MgHg2Cd2Te5 in R3m, (11-23) surface; r2SCAN+rVV10; surface energy σ 0.39 J/m²
Sc2SeS2 in Fddd, temperature: 300, bands: hse06, carriers: holes, doping: 19; strained cells' levels (r2SCAN, without spin-orbit coupling); valence-band deformation potential 2.9 eV
Ag2ZnGeSe2S2 in Pmn2_1, (120) face; r2SCAN; surface energy σ 0.23 J/m²
Hf5CuPb3 in P6_3/mcm, (0001) face; r2SCAN; surface energy σ 1.44 J/m²
β-SrCN2 in R-3m; HSE06; calculated smallest direct gap 5.36 eV
NaInSi2O6 in C2/c; r2SCAN+rVV10; pressure coefficient of the mean refractive index 1.14 10⁻³ per GPa; maximum stress-optic constant C 4.70 per TPa; maximum acousto-optic figure of merit M_2 for longitudinal waves 0.45 10⁻¹⁵ s³/kg; Brillouin figure (n⁷p²/ρv)_max 28.7 10⁻⁹ m² s/kg
Mg2TaN3 in Cmc2_1; HSE06; net magnetization 0.00 μ_B/atom
NdSiSe3 in P2_1/c; the Bethe-Salpeter equation (on r2SCAN's bands); BSE-calculated electron–hole binding energy of the lowest-lying spin-singlet exciton 0.209 eV; E(S_1) − E(T_1) 29.7 meV; energy of the first non-dark singlet exciton relative to the lowest singlet 13 meV
Hf3Si in P42/n; r2SCAN; enthalpy of formation -0.55 eV/atom
Pr2SeS2 in Pnma; HSE06; density 5.61 g/cc; energy relative to the most stable decomposition products -8 meV/atom
Li2In5 in C2/m; r2SCAN; cell volume per atom 22.7 Å³/atom
Sc4Ni7Si6 in Im-3m; r2SCAN; pressure coefficient dν/dP of the highest optical mode at Γ 3.99 cm⁻¹ per GPa; Grüneisen constant of the highest-wavenumber vibration at the Brillouin zone centre 1.48; pressure derivative of the highest Raman-active phonon frequency 3.00 cm⁻¹ per GPa; smallest zone-centre mode Grüneisen parameter γ_i (ω > 50 cm⁻¹) 1.14; bulk modulus from hydrostatic compression 145 GPa; maximum zone-center phonon frequency without the nonanalytic correction 389 cm-1
As2TeSe2 in R-3m; r2SCAN+rVV10; net magnetization 0.00 μ_B/atom
Na2CuFeO4 in P2/m; r2SCAN+U; modulus of rigidity (G) 61 GPa; E-modulus 152 GPa
Sc2SbTe in R-3m, (10-14) face; r2SCAN+rVV10; workfunction 3.55 eV
Ti5Sn2 in R-3m, (0001) surface; r2SCAN; workfunction 3.50 eV